When the tantalum iron zinc silicide Ta2Fe4ZnSi [P4/mmm, #123] is calculated with r²SCAN+rVV10, the cell volume per atom is 12.2 Å3/atom.
When La2HPO2 [Imm2] is calculated with r²SCAN+D4, the shear modulus μ is 25 GPa and the E is 66 GPa.